DFT results

formula & space group & theory & remark & formation energy [eV/atom] \\
\hline
orthorhombic FeCo₇ & Fmmm, #69 & GGA-PBEsol & - & 0.02 \\
HfNb4C5 & R-3m & HSE & doubtful: it includes the strain energy of another functional's geometry & -0.80 \\
monoclinic TiAu₆Pb & C2/m, #12 & optB88-vdW & doubtful: it includes the strain energy of another functional's geometry & -0.11 \\
YAgAl & P63/mmc & BEEF-vdW & - & -0.37 \\